Computed values

According to r2SCAN shifted to the HSE06 gap, Pr2O2(CN2) in P-3m1 has a refractive index at 589 nm (E ⊥ c) of 1.90 and a RI at 589 nm (along c) of 2.22. At the r2SCAN level, YCo2Sb2 in I4/mmm shows a μ0M of 0.21 T and a spin polarization P at the Fermi energy of -2 %.